Computed values

With ωB97X-D3(BJ), we obtain for gaseous PCl4 (name: phosphorus tetrachloride) a Hirshfeld charge of the phosphorus atom of 0.30 e, a lowest Hirshfeld partial charge on any Cl atom of -0.12 e, a Hirshfeld charge of the most positive chlorine atom of -0.02 e, a Hirshfeld spin density on P of 0.37, a least positive Hirshfeld spin population of any chlorine atom of 0.04 and a most positive spin population of an individual chlorine atom from Hirshfeld analysis of 0.28.

With ωB97X-D3(BJ), we obtain for gaseous PH(CF3)⁺ (singlet, rearranged, cation of: hydrido(trifluoromethyl)phosphorus) a Hirshfeld charge of the phosphorus atom of 0.47 e and a Hirshfeld charge of the hydrogen atom of 0.08 e.

Calculations on gaseous PBr2 (name: phosphorus dibromide) with ωB97X-D3(BJ) yield a Hirshfeld charge of the phosphorus atom of 0.12 e, a Hirshfeld charge per Br atom of -0.06 e, a Hirshfeld spin density on P of 0.75 and a Hirshfeld spin population per Br atom of 0.12.

Calculations on gaseous PH2(SMe) (name: (methanethiolato)phosphine) with ωB97X-D3(BJ) yield a Hirshfeld charge of the phosphorus atom of 0.05 e, a net Hirshfeld charge on each monatomic H ligand of the central P of -0.01 e and a Hirshfeld charge on the methanethiolato ligand of -0.04 e.